Compound, Space group, System, Functional, Remark, Result
(10-13) hexagonal Sc4ZrP5 surface, P63/mmc, -, PBEsol, -, surface energy σ 1.58 J/m²
hexagonal BeIn6Te4, P63mc, -, r2SCAN, -, ΔHf -0.14 eV/atom
tetragonal CaPdSi3, I4mm, spin-orbit: if heavy, r²SCAN with the coupling to phonons, -, "linear specific heat coefficient γel (r2SCAN, incl. any SOC correction) 5.59 mJ/(mol K²)"
Ca4VO5, I4/m, temperature: 300, Boltzmann equation in r²SCAN+U, without scattering by spins, "orientation-averaged phonon thermal conductivity at T = 300 K from r²SCAN+U Boltzmann transport calculations 17.12 W/(m·K); r2SCAN+U BTE phonon thermal conductivity κph in the direction of poorest heat conduction at 300 K 16.95 W/(m·K); ratio of κph along the most conductive direction to that along the least conductive (300 K, Boltzmann equation, r²SCAN+U) 1.03"
monoclinic Mg2PdH4, C2/c, -, r2SCAN, -, computed band gap Eg 2.04 eV
cubic BaCa3Sc2Ta2O12, Pn-3, -, r2SCAN, without LO-TO splitting, highest Γ-point phonon frequency 814 cm^-1
NiCuAl2, Fm-3m, -, r2SCAN, -, bulk resistivity at room temperature 5.3 μΩ·cm
hexagonal Sc2CuSi3, P-6m2, -, r2SCAN, -, G 55 GPa; Young's modulus 141 GPa